First-principles data

Calculations on tetragonal AlInP2 [P-4m2, No. 115] with PBEsol yield a static ε_r of 12.1. With GAM, we obtain for trigonal BiGeLiSe3 [P3m1, No. 156] a static ε_r of 87.4.